Computed values

AlB2-type yttrium diboride, rhenium at the yttrium position (Re_{Y}), substitution level 1/18 by vdW-DF-cx (remark: doubtful: it includes the strain energy of another functional's geometry) -> energy of substitution 0.97 eV